DFT results

We ran DFT-HSE06 on a neutral As vacancy (site 1 of 5) in In4Ga3P2As5 (R3m) (42-atom cell) (remark: doubtful) and found that its net μ<sub>spin</sub> per cell is 0.500 μ_B and its largest atomic spin magnetic moment is 0.075 μ_B. When a Cl<sub>F</sub> center in CaCs<sub>2</sub>F<sub>6</sub>Mn (Fm-3m) (substitution level 1/18) is calculated with vdW-DF2, the net μ<sub>spin</sub> per cell is 15 μ_B and the largest atomic spin magnetic moment is 4.557 μ_B. When a neutral V<sub>S</sub> center (site 3 of 3) in CoGaLa<sub>3</sub>S<sub>7</sub> (P6<sub>3</sub>) (24-atom simulation cell) is calculated with DFT-r2SCAN, the net μ<sub>spin</sub> per cell is 6 μ_B and the largest atomic spin magnetic moment is 2.490 μ_B. When a Co<sub>Ti</sub> center (12-fold site) in Te<sub>4</sub>Ti<sub>5</sub> (I4/m) (Co doping level: 6.67%) is calculated with DFT-HSE06, the net μ<sub>spin</sub> per cell is 4.915 μ_B and the largest atomic spin magnetic moment is 1.947 μ_B. We ran DFT-PBEsol on a neutral v<sub>O</sub> center (site 5 of 5) in O<sub>5</sub>TaV (Pmc2<sub>1</sub>) (28-atom simulation cell) and found that its net μ<sub>spin</sub> per cell is 2 μ_B and its largest atomic spin magnetic moment is 0.657 μ_B. When a Ru<sub>Cd</sub> center in zinc blende CdSe (substitution level 1/16) is calculated with r²SCAN+D3(BJ)-ATM, the net μ<sub>spin</sub> per cell is 2 μ_B and the largest atomic spin magnetic moment is 1.453 μ_B. We ran DFT-r2SCAN on a N<sub>O</sub> center (site 4 of 6) in Al<sub>4</sub>GeO<sub>10</sub>Si (Amm2) (substitution level 1/30) and found that its net μ<sub>spin</sub> per cell is 1 μ_B and its largest atomic spin magnetic moment is 0.641 μ_B. We ran DFT-r2SCAN on a neutral H vacancy in RbK2H2F (I4/mmm) (30-atom cell) and found that its net μ<sub>spin</sub> per cell is 1.001 μ_B and its largest atomic spin magnetic moment is 0.021 μ_B. When a C<sub>N</sub> center (next to 4 Al) in Al<sub>3</sub>Ga<sub>4</sub>N<sub>3</sub>P<sub>4</sub> (Cm) (substitution level 1/9) is calculated with DFT (LDA) (remark: doubtful), the net μ<sub>spin</sub> per cell is 0.000 μ_B and the largest atomic spin magnetic moment is 0.000 μ_B. When Sn substituting for Cr in L12 CrPt3 (Pm-3m) (1 in 8) is calculated with DFT-PBEsol (remark: doubtful), the net μ<sub>spin</sub> per cell is 18.92 μ_B. We ran DFT-r2SCAN on Li substituting for Cd in Mg2CdZn2O5 (I-4m2) (1 in 5) (remark: doubtful: the moment doesn't fit the electron count, so bands are partly filled on this k-mesh) and found that its net μ<sub>spin</sub> per cell is 0.557 μ_B and its largest atomic spin magnetic moment is 0.068 μ_B. When a neutral native actinium interstitial (Ac(i)) in trigonal CuAcTeO6 (#149) (27-atom simulation cell) is calculated with PBEsol+U, the net μ<sub>spin</sub> per cell is 3 μ_B and the largest atomic spin magnetic moment is 0.681 μ_B.